Calculated properties

Formula  Symmetry  System  Theory  Remark  Result
RuIrW2O10  Cm  -  revPBE  -  computed band gap 0.0 eV
kotoite-type Mg3B2O6  -  Ca on the Mg site (site 2 of 2), 1 in every 12 substituted  PET-OMat-S (machine-learned potential)  -  substitution energy -0.2 eV
monoclinic ReMoS2Te2  Cm  2D sheet, 1-layer  PBE+D3(BJ)  -  cleavage energy 0.6 J/m²
trigonal W2ScCsO8  P-3m1  -  MACE-MPA-0 (machine-learned potential)  -  volume 22 Å³ per atom
ZrHfS4  -  neutral vacant S site (next to 2 Hf and 1 Zr) in a sheet, 36-atom simulation cell  DFT (PBEsol)  -  work function 5.0 eV
rhombohedral ZnCdSe2  R3m  (11-20) slab, film 8.3 angstroms in thickness  DFT (PBEsol)  -  surface energy 0.3 J/m²
PbGa2O4  Ama2  -  DFT (PBEsol)  -  computed widest gap near the Fermi level 3.434 eV; computed gap between filled and empty levels 3.434 eV
ScInGa2O6  Cm  -  RPBE  doubtful: it includes the strain energy of another functional's geometry  energy of mixing from InGaO3 and ScGaO3 in the Cm structure 4.523 meV/atom